r2SCAN+rVV10 gives ScSnF5·H2O in Cm a shear modulus of 21 GPa and a Young's modulus of 51 GPa.